Task: estimate the r2SCAN+rVV10 result for the band of the Si-Cl stretch of Cl bonded to Si (mixed with the symmetric Mo-Si stretch of Si bonded to Cl and three Mo; one mode per cell) at the reacting site before the step SiH2Cl* → SiH2* + Cl* (earlier: SiH2Cl2 dissociates at its bond to Cl) on clean Mo(110) (1.1 nm² per periodic cell) (remark: such values missed their lab check in r2SCAN+rVV10).
Answer: harmonic wavenumber 585 cm-1 and harmonic wavenumber with D in place of H 583 cm-1

Q: What does r2SCAN+rVV10 give for the band of the bend of CH bonded to two C (mixed with the rock of CH3 bonded to O; the 2nd highest in wavenumber of 8 such; 2 modes per cell) at the reacting site after the step O-H* + SiPh(OMe)3 → O-SiPh(OMe)2* + MeOH on α-cristobalite SiO2(101) with 4.9 single silanols per nm² (1.6 nm² cell) (remark: such values missed their lab check in r2SCAN+rVV10; the product may have lower forms)?
A: The harmonic wavenumber (intensity-weighted mean) is 1208 cm-1.

Q: What does DFT (r2SCAN) give for a Zr_La-H_i pair in A-La2O3 (charge 0, C1 but nearly Cs symmetry, local vibrational mode: the highest of 5) (remark: the structure may be metastable in r2SCAN)?
A: The harmonic wavenumber is 1073 cm-1, the harmonic wavenumber (70-site cell, one k-point) is 1084 cm-1 and the harmonic wavenumber (D in place of the defect's H) is 774 cm-1.

Q: What does r2SCAN+rVV10 give for a gain peak (mostly the C-H stretch of CH bonded to two C and Ru) in the infrared difference spectrum (after less before, reacting groups only, field normal to the surface, 20 cm-1 line width) of the step RuCp2 → C10H9Ru* + H* (RuCp2 dissociates at a C-H bond of a ring) on Ru(0001), with a quarter layer of O in hcp hollows (2×2) (1.0 nm² cell) (remark: such values missed their lab check in r2SCAN+rVV10; the product may have lower forms)?
A: The harmonic wavenumber is 3231 cm-1.

Task: estimate the hybrid DFT (HSE06) result for a B_Ge-N_Ge pair in alpha-Ge (at the measured lattice, charge 0, C3v symmetry, local vibrational mode: the 3rd highest of 3).
Answer: harmonic wavenumber (64-site cell, one k-point) 358 cm-1

Q: What does rev-vdW-DF2 give for the band of the antisymmetric Si-C stretch of C bonded to four Si (mixed with the rock of SiH2 bonded to C and Cl; the higher in wavenumber of 2 such; one mode per cell) at the reacting site after the step SiH2Cl2(g) → SiH2Cl* + Cl* (at the two atoms of one dimer (bare Si and bare C)) on Si(001)-(2×1) slab with the remaining surface sites passivated by hydrogen (2.4 nm² per periodic cell) (remark: the product may have lower forms)?
A: The harmonic wavenumber is 617 cm-1.

Task: estimate the r2SCAN+rVV10 result for the band of the twist of CH2 bonded to two Ir (one mode per cell) at the reacting site after the step Me* → CH2* + H* (earlier: Me is adsorbed alone) on bare Ir(111) (1.0 nm² cell) (remark: such values missed their lab check in r2SCAN+rVV10; other bonds also changed, which the equation doesn't show; the product may have lower forms).
Answer: harmonic wavenumber 646 cm-1 and harmonic wavenumber with D in place of H 459 cm-1

Task: estimate the HSE06 at r2SCAN's lattice result for a B_Ga-Te_As pair in cubic GaAs (charge +1, C3v symmetry, local vibrational mode: the highest of 2, 2-fold degenerate).
Answer: harmonic wavenumber (64-site cell, one k-point) 550 cm-1

Task: estimate the DFT (PBEsol) result for the band of the umbrella of CH3 bonded to N (6 modes per cell) at the reacting site after the step N-H* + Hf(NMe2)4 → N-Hf(NMe2)3* + HNMe2 on a-Si3N4 with NH2 and NH surface densities of 4.3 and 4.3 nm⁻² (1.2 nm² per periodic cell) (remark: such values missed their lab check in r2SCAN+rVV10; one small patch, and a learned potential made the glass; the product may have lower forms).
Answer: harmonic wavenumber (intensity-weighted mean) 1372 cm-1

Q: What does r2SCAN+rVV10 give for a gain peak (mostly the O-H stretch of hydrogen-bonded OH bonded to two Hf; the highest in wavenumber of 3 such) in the infrared difference spectrum (after less before, reacting groups only, field normal to the surface, 20 cm-1 line width) of the step O-H* + TaCl5 → O-TaCl4* + HCl on hydroxylated monoclinic HfO2(-111) slab carrying 2.3 bridging and 2.3 terminal OH groups per square nanometer (1.3 nm² per periodic cell) (remark: such values missed their lab check in r2SCAN+rVV10; the product may have lower forms)?
A: The harmonic wavenumber is 3390 cm-1.

Task: estimate the DFT (PBEsol) result for the band of the O-H stretch of hydrogen-bonded OH bonded to two Al and Ru (one mode per cell) at the reacting site after the step Ru(dmbd)(CO)3 → Ru(dmbd)(CO)2* + CO (dmbd = 2,3-dimethylbutadiene) on OH-terminated α-Al2O3(0001) with 15.3 bridging OH nm⁻² (1.4 nm² per periodic cell) (remark: such values missed their lab check in r2SCAN+rVV10; the product may have lower forms).
Answer: harmonic wavenumber 3249 cm-1

Task: estimate the DFT (r2SCAN) result for a C_P-Sn_In pair in cubic InP in F-43m, No. 216 (charge 0, C3v symmetry, local vibrational mode: the 2nd highest of 2, 2-fold degenerate).
Answer: harmonic wavenumber 501 cm-1, harmonic wavenumber (64-site cell, one k-point) 502 cm-1 and harmonic wavenumber (¹³C in place of ¹²C at the defect's C) 482 cm-1